Simulation summary

Task: estimate the RPBE + harmonic transition-state theory on rescaled r²SCAN geometries and vibrations result for an extra C atom in amorphous TiSi (mean over cells, no tunneling) (remark: not checked against measurements; for H in metallic glasses such barriers are mostly above the measured ones; a learned potential made the glass; may be off by several orders of magnitude).
Answer: log10 diffusivity (m²/s, 25 °C) -41.2, log10 diffusivity (m²/s, 100 °C) -34.2 and log10 diffusivity (m²/s, 400 °C) -21.9

Q: What does PBEsol + harmonic transition-state theory on rescaled r²SCAN geometries and vibrations give for O hopping between interstitial positions in trinickel silicide (Pm3̄m) (remark: not checked against measurements)?
A: The log₁₀ D (D in m²/s) at 100 °C is -15.2, the log₁₀ D (D in m²/s) at 400 °C is -11.2, the log₁₀ D (D in m²/s) at 800 °C is -9.4, the diffusion activation energy Q (from the slope of the Arrhenius plot at 400 °C) is 0.67 eV and the common logarithm of the diffusion frequency factor D₀ in m²/s at 400 °C is -6.2.

Q: What does PBEsol + harmonic transition-state theory on rescaled r²SCAN geometries and vibrations give for Cl hopping between interstitial positions in tantalum (Im3̄m) (remark: not checked against measurements; most of the impurity would be trapped at vacancies, so a measured diffusivity would be lower)?
A: The log₁₀ D (D in m²/s) at 100 °C is -21.3, the log₁₀ D (D in m²/s) at 400 °C is -14.9, the log₁₀ D (D in m²/s) at 800 °C is -11.9, the diffusion activation energy Q (from the slope of the Arrhenius plot at 400 °C) is 1.07 eV and the common logarithm of the diffusion frequency factor D₀ in m²/s at 400 °C is -6.8.

Q: What does r²SCAN + harmonic transition-state theory give for P migration by the interstitial mechanism in NiSi (Pnma) (at rest P takes a site of Ni and pushes that atom out, in the fastest direction, along [010]) (remark: not checked against measurements; one saddle of the network is mostly a move of host atoms, with an assumed prefactor; most of the impurity would be trapped at vacancies, so a measured diffusivity would be lower; reaching this path from the most stable site may cost more)?
A: The log₁₀ D (D in m²/s) at 100 °C is -28.7, the log₁₀ D (D in m²/s) at 400 °C is -19.0, the log₁₀ D (D in m²/s) at 800 °C is -14.4, the diffusion activation energy Q (from the slope of the Arrhenius plot at 400 °C) is 1.63 eV and the common logarithm of the diffusion frequency factor D₀ in m²/s at 400 °C is -6.7.

Q: What does PBEsol + harmonic transition-state theory on rescaled r²SCAN geometries and vibrations give for S hopping between interstitial positions in titanium aluminide (P4/mmm) (parallel to [001], where diffusion is fastest) (remark: not checked against measurements; run without spin, though r2SCAN would give the crystal moments; most of the impurity would be trapped at vacancies, so a measured diffusivity would be lower)?
A: The log₁₀ D (D in m²/s) at 100 °C is -31.6, the log₁₀ D (D in m²/s) at 400 °C is -19.9, the log₁₀ D (D in m²/s) at 800 °C is -14.4, the diffusion activation energy Q (from the slope of the Arrhenius plot at 400 °C) is 1.95 eV and the common logarithm of the diffusion frequency factor D₀ in m²/s at 400 °C is -5.3.

Task: estimate the RPBE + harmonic transition-state theory on rescaled r²SCAN geometries and vibrations result for Cl migration by the interstitial mechanism in TaN (P-62m) (at rest Cl takes a site of N and pushes that atom out, in the slowest direction, nearly isotropic) (remark: not checked against measurements; the small cell strains the interstitial, raising its energy; the small cell strains the saddle, raising its energy; one saddle of the network is mostly a move of host atoms, with an assumed prefactor; a lower path may have been missed; most of the impurity would be trapped at vacancies, so a measured diffusivity would be lower).
Answer: log₁₀ D (D in m²/s) at 100 °C -56.3, log₁₀ D (D in m²/s) at 400 °C -34.0, log₁₀ D (D in m²/s) at 800 °C -23.6, diffusion activation energy Q (from the slope of the Arrhenius plot at 400 °C) 3.71 eV and common logarithm of the diffusion frequency factor D₀ in m²/s at 400 °C -6.2

Q: What does r²SCAN + harmonic transition-state theory give for O hopping between interstitial positions in titanium disilicide (Fddd) (shortest axis a, longest axis c, along the direction of highest diffusivity, [100]) (remark: not checked against measurements; reaching this path from the most stable site may cost more)?
A: The log₁₀ D (D in m²/s) at 100 °C is -13.6, the log₁₀ D (D in m²/s) at 400 °C is -10.5, the log₁₀ D (D in m²/s) at 800 °C is -9.0, the diffusion activation energy Q (from the slope of the Arrhenius plot at 400 °C) is 0.51 eV and the common logarithm of the diffusion frequency factor D₀ in m²/s at 400 °C is -6.6.

Q: What does r²SCAN + harmonic transition-state theory give for B hopping between interstitial positions in platinum (Fm3̄m) (remark: this method missed its lab check on diffusivities; run without spin, though r2SCAN would give the crystal moments)?
A: The log₁₀ D (D in m²/s) at 100 °C is -22.6, the log₁₀ D (D in m²/s) at 400 °C is -15.2, the log₁₀ D (D in m²/s) at 800 °C is -11.8, the diffusion activation energy Q (from the slope of the Arrhenius plot at 400 °C) is 1.22 eV and the common logarithm of the diffusion frequency factor D₀ in m²/s at 400 °C is -6.1.

Task: estimate the r²SCAN+rVV10 + harmonic transition-state theory on rescaled r²SCAN geometries and vibrations result for B hopping between interstitial positions in titanium monosilicide (Pnma) (along [001], the slowest diffusion direction) (remark: not checked against measurements; most of the impurity would be trapped at vacancies, so a measured diffusivity would be lower).
Answer: log₁₀ D (D in m²/s) at 100 °C -33.6, log₁₀ D (D in m²/s) at 400 °C -21.2, log₁₀ D (D in m²/s) at 800 °C -15.5, diffusion activation energy Q (from the slope of the Arrhenius plot at 400 °C) 2.05 eV and common logarithm of the diffusion frequency factor D₀ in m²/s at 400 °C -5.9

Q: What does r²SCAN+rVV10 + harmonic transition-state theory on rescaled r²SCAN geometries and vibrations give for H migration by the interstitial mechanism in IrO2 (P42/mnm) (no tunneling, in the fastest direction, along [001]) (remark: not checked against measurements)?
A: The log₁₀ D (D in m²/s) at 100 °C is -16.9, the log₁₀ D (D in m²/s) at 400 °C is -12.0, the log₁₀ D (D in m²/s) at 800 °C is -9.7, the diffusion activation energy Q (from the slope of the Arrhenius plot at 400 °C) is 0.82 eV and the common logarithm of the diffusion frequency factor D₀ in m²/s at 400 °C is -5.9.

Q: What does r²SCAN+rVV10 + harmonic transition-state theory on rescaled r²SCAN geometries and vibrations give for I migration by the interstitial mechanism in Rh (Fm-3m) (on the way I takes a site of Rh and pushes that atom out) (remark: not checked against measurements; the small cell strains the interstitial, raising its energy; the small cell strains the saddle, raising its energy; one saddle of the network is mostly a move of host atoms, with an assumed prefactor; the barrier differs much at the rougher settings that chose the path; most of the impurity would be trapped at vacancies, so a measured diffusivity would be lower)?
A: The log₁₀ D (D in m²/s) at 100 °C is -17.5, the log₁₀ D (D in m²/s) at 400 °C is -12.6, the log₁₀ D (D in m²/s) at 800 °C is -10.4, the diffusion activation energy Q (from the slope of the Arrhenius plot at 400 °C) is 0.81 eV and the common logarithm of the diffusion frequency factor D₀ in m²/s at 400 °C is -6.5.

Q: What does PBEsol + harmonic transition-state theory on rescaled r²SCAN geometries and vibrations give for O migration by the interstitial mechanism in Os (P63/mmc) (in the slowest direction, within the (001) plane) (remark: the same calculation in r2SCAN missed its lab check on diffusivities; most of the impurity would be trapped at vacancies, so a measured diffusivity would be lower; reaching this path from the most stable site may cost more)?
A: The log₁₀ D (D in m²/s) at 100 °C is -35.4, the log₁₀ D (D in m²/s) at 400 °C is -22.4, the log₁₀ D (D in m²/s) at 800 °C is -16.3, the diffusion activation energy Q (from the slope of the Arrhenius plot at 400 °C) is 2.17 eV and the common logarithm of the diffusion frequency factor D₀ in m²/s at 400 °C is -6.1.

Task: estimate the r²SCAN + harmonic transition-state theory result for H migration by the interstitial mechanism in TaC (Fm-3m) (no tunneling) (remark: not checked against measurements; most of the impurity would be trapped at vacancies, so a measured diffusivity would be lower).
Answer: log₁₀ D (D in m²/s) at 100 °C -11.4, log₁₀ D (D in m²/s) at 400 °C -9.2, log₁₀ D (D in m²/s) at 800 °C -8.1, diffusion activation energy Q (from the slope of the Arrhenius plot at 400 °C) 0.37 eV and common logarithm of the diffusion frequency factor D₀ in m²/s at 400 °C -6.4

Task: estimate the PBEsol + harmonic transition-state theory on rescaled r²SCAN geometries and vibrations result for an extra O atom in amorphous WSi2 (mean over cells, no tunneling) (remark: not checked against measurements; the glass itself settled at a site, which makes this unsure; for H in metallic glasses such barriers are mostly above the measured ones; a learned potential made the glass; may be off by several orders of magnitude).
Answer: log10 diffusivity (m²/s, 25 °C) -45.1, log10 diffusivity (m²/s, 100 °C) -37.4 and log10 diffusivity (m²/s, 400 °C) -23.7

Task: estimate the RPBE + harmonic transition-state theory on rescaled r²SCAN geometries and vibrations result for S migration by the interstitial mechanism in RuAl (Pm-3m) (remark: not checked against measurements; most of the impurity would be trapped at vacancies, so a measured diffusivity would be lower).
Answer: log₁₀ D (D in m²/s) at 100 °C -20.9, log₁₀ D (D in m²/s) at 400 °C -14.2, log₁₀ D (D in m²/s) at 800 °C -11.1, diffusion activation energy Q (from the slope of the Arrhenius plot at 400 °C) 1.11 eV and common logarithm of the diffusion frequency factor D₀ in m²/s at 400 °C -5.8

Q: What does r²SCAN+rVV10 + harmonic transition-state theory on rescaled r²SCAN geometries and vibrations give for H hopping between interstitial positions in titanium (P6₃/mmc) (near-isotropic diffusion, taken in the slowest direction, tunnelling not included) (remark: the same calculation in r2SCAN missed its lab check on activation energies)?
A: The log₁₀ D (D in m²/s) at 100 °C is -14.2, the log₁₀ D (D in m²/s) at 400 °C is -10.6, the log₁₀ D (D in m²/s) at 800 °C is -8.9, the diffusion activation energy Q (from the slope of the Arrhenius plot at 400 °C) is 0.60 eV and the common logarithm of the diffusion frequency factor D₀ in m²/s at 400 °C is -6.1.

Task: estimate the r²SCAN+rVV10 + harmonic transition-state theory on rescaled r²SCAN geometries and vibrations result for B migration by the interstitial mechanism in Ti2AlC (P63/mmc) (in the slowest direction, along [001]) (remark: not checked against measurements).
Answer: log₁₀ D (D in m²/s) at 100 °C -48.3, log₁₀ D (D in m²/s) at 400 °C -29.4, log₁₀ D (D in m²/s) at 800 °C -20.7, diffusion activation energy Q (from the slope of the Arrhenius plot at 400 °C) 3.12 eV and common logarithm of the diffusion frequency factor D₀ in m²/s at 400 °C -6.1

Task: estimate the r²SCAN + harmonic transition-state theory result for H migration by the interstitial mechanism in Nb2N (P-31m) (no tunneling, in the slowest direction, along [001]) (remark: not checked against measurements; reaching this path from the most stable site may cost more).
Answer: log₁₀ D (D in m²/s) at 100 °C -19.6, log₁₀ D (D in m²/s) at 400 °C -13.5, log₁₀ D (D in m²/s) at 800 °C -10.7, diffusion activation energy Q (from the slope of the Arrhenius plot at 400 °C) 1.01 eV and common logarithm of the diffusion frequency factor D₀ in m²/s at 400 °C -5.9

Q: What does r²SCAN + harmonic transition-state theory give for an added hydrogen atom in amorphous Ta₃₆Si₁₄N₅₀ (averaged over cells, tunneling neglected) (remark: not checked against measurements; a cell of the glass isn't fully settled; for H in metallic glasses such barriers are mostly above the measured ones; a learned potential made the glass; may be off by several orders of magnitude)?
A: The log10 diffusivity (m²/s, 25 °C) is -35.7, the log10 diffusivity (m²/s, 100 °C) is -29.8 and the log10 diffusivity (m²/s, 400 °C) is -19.3.

Task: estimate the r²SCAN + harmonic transition-state theory result for O hopping between interstitial positions in palladium silicide (P6̄2m) (slowest diffusion direction, parallel to the (001) plane) (remark: not checked against measurements; one saddle of the network is mostly a move of host atoms, with an assumed prefactor; reaching this path from the most stable site may cost more).
Answer: log₁₀ D (D in m²/s) at 100 °C -30.8, log₁₀ D (D in m²/s) at 400 °C -20.4, log₁₀ D (D in m²/s) at 800 °C -15.6, diffusion activation energy Q (from the slope of the Arrhenius plot at 400 °C) 1.72 eV and common logarithm of the diffusion frequency factor D₀ in m²/s at 400 °C -7.6

Q: What does PBEsol + harmonic transition-state theory on rescaled r²SCAN geometries and vibrations give for H hopping between interstitial positions in purple plague (Fm3̄m) (ignoring quantum-mechanical tunneling) (remark: not checked against measurements; rough, as the barrier is comparable to kT)?
A: The log₁₀ D (D in m²/s) at 100 °C is -8.0, the log₁₀ D (D in m²/s) at 400 °C is -7.8, the log₁₀ D (D in m²/s) at 800 °C is -7.8, the diffusion activation energy Q (from the slope of the Arrhenius plot at 400 °C) is 0.02 eV and the common logarithm of the diffusion frequency factor D₀ in m²/s at 400 °C is -7.6.

Q: What does r²SCAN + harmonic transition-state theory on rescaled RPBE geometries and vibrations give for B migration by the interstitial mechanism in Co (P63/mmc) (ferromagnetic, in the slowest direction, along [001]) (remark: the same calculation in RPBE missed its lab check on diffusivities; this functional tends to overestimate metals' moments)?
A: The log₁₀ D (D in m²/s) at 100 °C is -25.4, the log₁₀ D (D in m²/s) at 400 °C is -16.9, the log₁₀ D (D in m²/s) at 800 °C is -12.9, the diffusion activation energy Q (from the slope of the Arrhenius plot at 400 °C) is 1.43 eV and the common logarithm of the diffusion frequency factor D₀ in m²/s at 400 °C is -6.2.

Task: estimate the RPBE + harmonic transition-state theory on rescaled r²SCAN geometries and vibrations result for B hopping between interstitial positions in rhodium silicide (Pnma) (along [010], the slowest diffusion direction) (remark: not checked against measurements).
Answer: log₁₀ D (D in m²/s) at 100 °C -25.8, log₁₀ D (D in m²/s) at 400 °C -17.1, log₁₀ D (D in m²/s) at 800 °C -13.1, diffusion activation energy Q (from the slope of the Arrhenius plot at 400 °C) 1.44 eV and common logarithm of the diffusion frequency factor D₀ in m²/s at 400 °C -6.3

Task: estimate the PBEsol + harmonic transition-state theory on rescaled r²SCAN geometries and vibrations result for Cl hopping between interstitial positions in copper (Fm3̄m) (remark: not checked against measurements; the small cell strains the interstitial, raising its energy; the small cell strains the saddle, raising its energy; most of the impurity would be trapped at vacancies, so a measured diffusivity would be lower).
Answer: log₁₀ D (D in m²/s) at 100 °C -10.6, log₁₀ D (D in m²/s) at 400 °C -8.8, log₁₀ D (D in m²/s) at 800 °C -7.9, diffusion activation energy Q (from the slope of the Arrhenius plot at 400 °C) 0.30 eV and common logarithm of the diffusion frequency factor D₀ in m²/s at 400 °C -6.5